Simulation summary

We ran HSE on PdMoSe4 in P21/c (remark: doubtful: a missing or small moment may come from starting with too little spin, or none) and found that its E_f is -0.28 eV per atom.
We ran r²SCAN on CoNbP in Pnma and found that its density ρ is 8.048 g cm⁻³, its average nearest-neighbor distance is 2.336 Å, its a-axis length is 6.108 Å, its unit-cell parameter b is 3.575 Å, its length of lattice vector c is 6.910 Å and its average bond length from Nb to its 13 closest atoms is 2.743 Å.
When HgCd4S4Te (010) in Cm (6.3 Å thick film) is calculated with HSE, the VBM depth below vacuum is 6.12 eV.
We ran SevenNet-0 (machine-learned potential) on Ru2NiCuAl4 in I4mm and found that its K0 is 158 GPa.
When Ta2LuLaN4O2 in Fmm2 is calculated with RS-DDH, the optical absorption threshold at 10 per micron is 2.333 eV, the R at 589 nm is 31.26 %, the refractive index n (λ = 589 nm) is 3.532, the extinction coefficient κ (λ = 589 nm) is 0.120, the refractive index n (λ = 193 nm) is 2.103 and the extinction coefficient κ (λ = 193 nm) is 1.375.
We ran HSE on CdAg2SiS2Se2 (110) in Fmm2 (8.5 Å thick film) and found that its calculated band-gap energy is 1.07 eV.
When the (001) surface of CoAl12 in Im-3 (11.1 Å film) is calculated with GGA-PBEsol, the specific surface energy is 1.13 J m-2.
We ran MACE-MPA-0+D3(BJ) (machine-learned potential) on SnSiS2Se2 in P1 and found that its mean atomic volume is 22.0 Å3/atom.
When Ni6CoHf2 in C2/m is calculated with BLYP, the net spin moment is 0.07 μ_B/atom.
When neutral Zn_Fe in AlZnFe2 in P4/mmm (32-atom simulation cell) is calculated with HSE (remark: doubtful), the net magnetic moment of the simulation cell (spin only) is 40.71 μB.
When Fe2Pt2Ni5 in C2/m is calculated with GGA-PBEsol, the K0 is 229 GPa.
We ran r²SCAN on Rh4Cu3Ag2 in Imm2 and found that its R at 589 nm is 67.50 %, its refractive index n (λ = 589 nm) is 2.867, its extinction coefficient κ (λ = 589 nm) is 4.509, its refractive index n (λ = 193 nm) is 0.918 and its extinction coefficient κ (λ = 193 nm) is 1.763.